Simulation summary

Formula  Symmetry  System  Functional  Remark  Result
amorphous In-Ga-Zn-O (In:Ga:Zn = 1:1:4)  -  Ga atom (bonded to 4 O; 2.41 Å from the defect) at interstitial H (charge +1; as a hydroxyl; nearest metals Zn at 2.4 Å, Ga at 2.4 Å, Zn at 2.6 Å, In at 2.7 Å and Ga at 3.3 Å)  LAK on r2SCAN geometries  such values missed their lab check; a learned potential made the glass; includes a lasting rearrangement of the glass  gallium-71 quadrupolar coupling C_Q 28.6 MHz
pristine Mo(110) slab  -  band of the Mo-C stretch of C bonded to three Mo, O and W (mixed with the skeletal bend at C bonded to O and W; skeletal bend at W bonded to five C and four Mo; the higher in wavenumber of 2 such; one mode per cell) at the reacting site after the step W(CO)6 → W(CO)5* + CO*, 1.1 nm² cell  rev-vdW-DF2  the product may have lower forms  average bond length for the stretching mode 2.199 angstrom
Ge(100)-2×1 with both atoms of every dimer capped by a single H  -  reaction Ge-H* + Ta(NMe2)5 → Ge-Ta(NMe2)4* + HNMe2 (ligand exchange on a hydrogen-ended surface), 1.28 nm² cell  RPBE//r2SCAN+rVV10  not checked against measurements  E$_{ads}$ before reaction (negative = bound) 0.73 eV; energy of reaction between isolated reactants and isolated products 0.31 eV
[Pb(C$_{2}$H$_{3}$N$_{3}$)$_{2}$(H$_{2}$O)$_{3}$]²⁺(aq)  -  roughly square pyramidal, singlet, ligand bound by 2 ring N, protonated at ring N ×2; ligand, in any protonation state: 1,2,4-triazole  B3LYP-D4/C-PCM with no outer waters  -  highest ν$_{harm}$ 3838 1/cm
conversion of adsorbed AlCl2 and adsorbed NiCl2 into adsorbed AlCl3 and adsorbed NiCl on Al-terminated NiAl(100)  -  -  RPBE//rev-vdW-DF2  the saddle has no imaginary mode on a rigid slab; the saddle is only one stage's, and another may be higher; DFT didn't follow the whole path  E$_{a}$ relative to separately adsorbed reactants 0.42 eV
Si(100)-(2×1), with one H on each dimer atom  -  band of the skeletal bend at C bonded to three C and Hf (mixed with the motion of the slab's own bonds; the lower in wavenumber of 2 such; 2 modes per cell) at the reacting site after the step Si-H* + Hf(MeCp)2Me(OMe) → Si-Hf(MeCp)2(OMe)* + CH4, 1.2 nm² cell  rev-vdW-DF2  the product may have lower forms; less sure, as it couples to atoms that were held  intensity-weighted average harmonic wavenumber 326 1/cm
GaAlAs2 (P-4m2) with C on 6.25% of the As sites (1.4×10²¹ cm⁻³)  -  ordered alloy, periodic array of neutral dopants, at the undoped r2SCAN lattice, no spin-orbit coupling  TASK on r2SCAN geometries  the same calculation in HSE06 missed its lab check  calculated doping-induced band gap change between the host-like band edges -0.074 eV
o-HfO$_{2}$  Pca2$_{1}$, No. 29  Al substitutional on Hf next to a Ti substitutional on Hf, charge 0, spin 1/2, about C1 symmetry, nucleus: Hf with 7 O at 2.02 to 2.26 Å, 2.23 Å from the atom with the most spin  DFT-HSE06  a lower, rearranged state exists; the electron may be partly the host's own  atomic spin population (Voronoi partitioning) -0.007 electrons; d-projected spin magnetization within the atom's PAW sphere -0.007 electrons